* YTaO4 (space group P21), (100) surface, 15.3 Å film: DFT (PBE) ionisation energy 6.92 eV
* (010)-oriented Pt3Sc2Si2 surface (space group Pbam), 8.7 Å film: DFT (r2SCAN) surface formation energy 1.95 J m-2
* (110)-oriented AlMn2Nb surface (space group Fm-3m), 6.4 Å film: DFT (PBE) average nearest-neighbour interatomic distance 2.578 Å, distance between the top and bottom atomic planes of the slab 4.369 Å, smallest interatomic separation 2.569 Å
* Al4AuPd (space group R-3m): DFT (PBE) ΔEf -0.52 eV/atom
* In3GaSe3S (space group P3m1), Hg substituting for Ga, 1 in 4: PBE+D3(BJ) (remark: doubtful: the moment doesn't fit the electron count, so bands are partly filled on this k-mesh) net magnetic moment of the simulation cell (spin only) 0.555 μ_B, maximum site-projected spin moment 0.033 μ_B
* LiC (space group Immm), B_C, under -1.5% of biaxial strain in the (100) plane, 1 in 16: revTPSS net magnetic moment of the simulation cell (spin only) 1 μ_B, maximum site-projected spin moment 0.352 μ_B
* NiPd (space group R-3m), Co_Ni, 6.25% Co: DFT (PBEsol) cell parameter a 2.652 Å, cell parameter along the c axis 12.52 Å, mean distance between the dopant and its 12 nearest neighbours 2.610 Å, lattice volume change on a per-atom basis 0.054 %
* In3Te4 (space group R-3m), sheet, 1 layer: LDA (VWN) calculated bandgap 0.00 eV
* MoTiTe4 (space group P-6m2), neutral Te_Mo, 24-atom cell: DFT (PBE) density of states within about 0.4 eV of the Fermi energy 0.638 states/eV per atom
* TaTiC (space group P3m1): DFT (r2SCAN) ΔEf -0.72 eV/atom
* (10-10)-oriented hexagonal ReB2 surface, 7.5 Å film: DFT (PBE) (remark: doubtful: it includes the strain energy of another functional's geometry) surface formation energy 3.42 J m-2
* MnLi3O2F2 (space group Cmmm), Ni_Mn, 1 in 4: HSE03 calculated energy separation between the highest filled and lowest empty states 2.552 eV, net magnetic moment of the simulation cell (spin only) 3 μ_B, maximum site-projected spin moment 3.710 μ_B